Simulation summary

(001) BaSn surface (No. 63), 9.5 Å thick layer by DFT-PBE -> DOS near E<sub>F</sub> (about ±0.2 eV) 0.936 states/eV per atom
rock-salt TiN (Fm-3m), (110) surface, 8.9 Å film by PW91 -> DOS near E<sub>F</sub> (about ±0.2 eV) 0.395 states/eV per atom
(100) AuCuBi surface (No. 129), 8.4 Å thick layer by DFT-PBE -> DOS near E<sub>F</sub> (about ±0.2 eV) 0.363 states/eV per atom
Sr2CuO3 (Immm), (100) surface, 5.3 Å film by DFT-PBE -> DOS near E<sub>F</sub> (about ±0.2 eV) 0.453 states/eV per atom